DFT results

Q: What does binary-encounter-Bethe (BEB) theory on Hartree-Fock orbitals with an ωB97M-V threshold give for gaseous Se(NH2)2 (name: diamidoselenium) (remark: not checked against measurements)?
A: The total electron-impact ionization cross section at 10 eV is 0.271 Å², the total electron-impact ionization cross section at 12 eV is 0.844 Å², the total electron-impact ionization cross section at 15 eV is 2.02 Å², the total electron-impact ionization cross section at 20 eV is 3.89 Å², the total electron-impact ionization cross section at 30 eV is 6.58 Å² and the total electron-impact ionization cross section at 50 eV is 8.73 Å².

Task: estimate the binary-encounter-Bethe (BEB) theory on Hartree-Fock orbitals with an ωB97M-V threshold result for gaseous InEt3 (name: triethylindium) (remark: not checked against measurements).
Answer: total electron-impact ionization cross section at 10 eV 0.656 Å², total electron-impact ionization cross section at 12 eV 1.43 Å², total electron-impact ionization cross section at 15 eV 3.38 Å², total electron-impact ionization cross section at 20 eV 8.14 Å², total electron-impact ionization cross section at 30 eV 14.8 Å² and total electron-impact ionization cross section at 50 eV 20.4 Å²

Q: What does binary-encounter-Bethe (BEB) theory on Hartree-Fock orbitals with an ωB97M-V threshold give for gaseous CH2F (name: fluoromethyl radical) (remark: not checked against measurements)?
A: The total electron-impact ionization cross section at 10 eV is 0.0339 Å², the total electron-impact ionization cross section at 12 eV is 0.158 Å², the total electron-impact ionization cross section at 15 eV is 0.325 Å², the total electron-impact ionization cross section at 20 eV is 0.761 Å², the total electron-impact ionization cross section at 30 eV is 1.84 Å² and the total electron-impact ionization cross section at 50 eV is 2.96 Å².

Q: What does binary-encounter-Bethe (BEB) theory on Hartree-Fock orbitals with an ωB97M-V threshold give for gaseous SeI3 (name: selenium triiodide) (remark: not checked against measurements)?
A: The total electron-impact ionization cross section at 10 eV is 0.324 Å², the total electron-impact ionization cross section at 12 eV is 2.24 Å², the total electron-impact ionization cross section at 15 eV is 5.92 Å², the total electron-impact ionization cross section at 20 eV is 11.0 Å², the total electron-impact ionization cross section at 30 eV is 16.5 Å² and the total electron-impact ionization cross section at 50 eV is 19.4 Å².

Q: What does binary-encounter-Bethe (BEB) theory on Hartree-Fock orbitals with an ωB97M-V threshold give for gaseous Ru(OH)2 (name: dihydroxoruthenium) (remark: not checked against measurements; Hartree-Fock's electronic state may differ from DFT's)?
A: The total electron-impact ionization cross section at 10 eV is 0.0534 Å², the total electron-impact ionization cross section at 12 eV is 0.215 Å², the total electron-impact ionization cross section at 15 eV is 0.989 Å², the total electron-impact ionization cross section at 20 eV is 2.68 Å², the total electron-impact ionization cross section at 30 eV is 5.24 Å² and the total electron-impact ionization cross section at 50 eV is 7.53 Å².

Task: estimate the binary-encounter-Bethe (BEB) theory on Hartree-Fock orbitals with an ωB97M-V threshold result for gaseous OsBr2 (name: osmium dibromide) (remark: not checked against measurements; Hartree-Fock's electronic state may differ from DFT's).
Answer: total electron-impact ionization cross section at 10 eV 0.0510 Å², total electron-impact ionization cross section at 12 eV 0.412 Å², total electron-impact ionization cross section at 15 eV 2.41 Å², total electron-impact ionization cross section at 20 eV 5.62 Å², total electron-impact ionization cross section at 30 eV 9.46 Å² and total electron-impact ionization cross section at 50 eV 12.1 Å²

Q: What does binary-encounter-Bethe (BEB) theory on Hartree-Fock orbitals with an ωB97M-V threshold give for gaseous Zn(OEt)2 (name: diethoxozinc) (remark: not checked against measurements)?
A: The total electron-impact ionization cross section at 10 eV is 0.0408 Å², the total electron-impact ionization cross section at 12 eV is 0.346 Å², the total electron-impact ionization cross section at 15 eV is 1.41 Å², the total electron-impact ionization cross section at 20 eV is 4.44 Å², the total electron-impact ionization cross section at 30 eV is 9.42 Å² and the total electron-impact ionization cross section at 50 eV is 14.1 Å².

Q: What does binary-encounter-Bethe (BEB) theory on Hartree-Fock orbitals with an ωB97M-V threshold give for gaseous GeH3(OtBu) (name: (tert-butoxy)germane) (remark: not checked against measurements)?
A: The total electron-impact ionization cross section at 10 eV is 0.0412 Å², the total electron-impact ionization cross section at 12 eV is 0.297 Å², the total electron-impact ionization cross section at 15 eV is 1.48 Å², the total electron-impact ionization cross section at 20 eV is 4.99 Å², the total electron-impact ionization cross section at 30 eV is 10.4 Å² and the total electron-impact ionization cross section at 50 eV is 15.0 Å².

Task: estimate the binary-encounter-Bethe (BEB) theory on Hartree-Fock orbitals with an ωB97M-V threshold result for gaseous Al(NMe2) (name: (dimethylamido)aluminium) (remark: not checked against measurements).
Answer: total electron-impact ionization cross section at 10 eV 0.687 Å², total electron-impact ionization cross section at 12 eV 1.62 Å², total electron-impact ionization cross section at 15 eV 2.92 Å², total electron-impact ionization cross section at 20 eV 5.35 Å², total electron-impact ionization cross section at 30 eV 8.62 Å² and total electron-impact ionization cross section at 50 eV 11.0 Å²

Task: estimate the binary-encounter-Bethe (BEB) theory on Hartree-Fock orbitals with an ωB97M-V threshold result for gaseous ZnMe2(PMe3) (name: dimethyl(trimethylphosphine)zinc) (remark: not checked against measurements).
Answer: total electron-impact ionization cross section at 10 eV 0.729 Å², total electron-impact ionization cross section at 12 eV 1.53 Å², total electron-impact ionization cross section at 15 eV 3.51 Å², total electron-impact ionization cross section at 20 eV 8.15 Å², total electron-impact ionization cross section at 30 eV 14.9 Å² and total electron-impact ionization cross section at 50 eV 20.4 Å²

Task: estimate the binary-encounter-Bethe (BEB) theory on Hartree-Fock orbitals with an ωB97M-V threshold result for gaseous MoCl5(AsH3) (name: (arsine)pentachloromolybdenum) (remark: not checked against measurements; its ionization threshold is unsure; Hartree-Fock's electronic state may differ from DFT's).
Answer: total electron-impact ionization cross section at 10 eV 0.0902 Å², total electron-impact ionization cross section at 12 eV 0.383 Å², total electron-impact ionization cross section at 15 eV 2.64 Å², total electron-impact ionization cross section at 20 eV 8.49 Å², total electron-impact ionization cross section at 30 eV 16.3 Å² and total electron-impact ionization cross section at 50 eV 22.4 Å²

Task: estimate the binary-encounter-Bethe (BEB) theory on Hartree-Fock orbitals with an ωB97M-V threshold result for gaseous IrCl(NH2) (name: amidochloroiridium) (remark: not checked against measurements; Hartree-Fock's electronic state may differ from DFT's; a ground state's spin is unsure).
Answer: total electron-impact ionization cross section at 10 eV 0.146 Å², total electron-impact ionization cross section at 12 eV 0.655 Å², total electron-impact ionization cross section at 15 eV 2.15 Å², total electron-impact ionization cross section at 20 eV 4.74 Å², total electron-impact ionization cross section at 30 eV 8.20 Å² and total electron-impact ionization cross section at 50 eV 11.0 Å²

Q: What does binary-encounter-Bethe (BEB) theory on Hartree-Fock orbitals with an ωB97M-V threshold give for gaseous AsH(CF3) (name: hydrido(trifluoromethyl)arsenic) (remark: not checked against measurements)?
A: The total electron-impact ionization cross section at 10 eV is 0.0216 Å², the total electron-impact ionization cross section at 12 eV is 0.247 Å², the total electron-impact ionization cross section at 15 eV is 0.879 Å², the total electron-impact ionization cross section at 20 eV is 2.00 Å², the total electron-impact ionization cross section at 30 eV is 4.34 Å² and the total electron-impact ionization cross section at 50 eV is 6.71 Å².

Q: What does binary-encounter-Bethe (BEB) theory on Hartree-Fock orbitals with an ωB97M-V threshold give for gaseous InHF (name: fluorohydridoindium) (remark: not checked against measurements)?
A: The total electron-impact ionization cross section at 10 eV is 0.148 Å², the total electron-impact ionization cross section at 12 eV is 0.378 Å², the total electron-impact ionization cross section at 15 eV is 0.830 Å², the total electron-impact ionization cross section at 20 eV is 1.85 Å², the total electron-impact ionization cross section at 30 eV is 3.23 Å² and the total electron-impact ionization cross section at 50 eV is 4.69 Å².

Task: estimate the binary-encounter-Bethe (BEB) theory on Hartree-Fock orbitals with an ωB97M-V threshold result for gaseous dioxane (name: 1,4-dioxane) (remark: not checked against measurements).
Answer: total electron-impact ionization cross section at 10 eV 0.0704 Å², total electron-impact ionization cross section at 12 eV 0.289 Å², total electron-impact ionization cross section at 15 eV 1.01 Å², total electron-impact ionization cross section at 20 eV 3.20 Å², total electron-impact ionization cross section at 30 eV 7.21 Å² and total electron-impact ionization cross section at 50 eV 11.1 Å²

Task: estimate the binary-encounter-Bethe (BEB) theory on Hartree-Fock orbitals with an ωB97M-V threshold result for gaseous CuI2 (name: copper diiodide) (remark: not checked against measurements; its ionization threshold is unsure; Hartree-Fock's electronic state may differ from DFT's).
Answer: total electron-impact ionization cross section at 10 eV 0.648 Å², total electron-impact ionization cross section at 12 eV 1.97 Å², total electron-impact ionization cross section at 15 eV 3.98 Å², total electron-impact ionization cross section at 20 eV 6.76 Å², total electron-impact ionization cross section at 30 eV 9.98 Å² and total electron-impact ionization cross section at 50 eV 12.2 Å²